First-principles data

gaseous ZrH2Cl, name: chlorodihydridozirconium
functional: binary-encounter-Bethe (BEB) theory on Hartree-Fock orbitals with an ωB97M-V threshold
remark: not checked against measurements; Hartree-Fock's electronic state may differ from DFT's; a structure keeps a stray imaginary mode
k<sub>iz</sub> (Maxwellian, T<sub>e</sub> = 2 eV): 4.1e-16 m³/s
k<sub>iz</sub> (Maxwellian, T<sub>e</sub> = 3 eV): 2.8e-15 m³/s
k<sub>iz</sub> (Maxwellian, T<sub>e</sub> = 5 eV): 1.6e-14 m³/s
k<sub>iz</sub> (Maxwellian, T<sub>e</sub> = 10 eV): 7.3e-14 m³/s

gaseous B(OH2), name: aquaboron
functional: binary-encounter-Bethe (BEB) theory on Hartree-Fock orbitals with an ωB97M-V threshold
remark: not checked against measurements
k<sub>iz</sub> (Maxwellian, T<sub>e</sub> = 2 eV): 1.1e-15 m³/s
k<sub>iz</sub> (Maxwellian, T<sub>e</sub> = 3 eV): 4.5e-15 m³/s
k<sub>iz</sub> (Maxwellian, T<sub>e</sub> = 5 eV): 1.7e-14 m³/s
k<sub>iz</sub> (Maxwellian, T<sub>e</sub> = 10 eV): 5.5e-14 m³/s